According to r²SCAN, Ta14AuS2 [R-3] has a cell volume per atom of 17.3 A^3/atom.
At the r²SCAN level, Rh2Zn11 [I-43m, No. 217] shows an avg. Bader vol. (Rh) of 17.5 Å^3 and an avg. Bader vol. (Zn) of 13.3 Å^3.